crystal & system & theory & remark & A$_{iso}$(¹¹⁵In) [MHz] & b(¹¹⁵In) (A∥ = a + 2b) [MHz] \\
\hline
InP & In self-interstitial, charge +2, spin 1/2, about Td symmetry, nucleus: In with 4 P at 2.62 Å and 6 In at 3.14 Å, part of the defect and with the most spin & DFT-HSE06 & the isotropic part lacks core polarization & 6933 & 0.00 \\